1. Co1 Pd1 Sr1 in #74: r2SCAN density 7.26 g/cm³, energy above competing phases 278 meV/atom, cohesive energy 3.67 eV/atom, states at Fermi level 0.39 per eV per atom
2. TiCu3Si3 in Amm2: r2SCAN density 6.03 g/cm³, energy above competing phases 24 meV/atom, cohesive energy 4.59 eV/atom, states at Fermi level 0.23 per eV per atom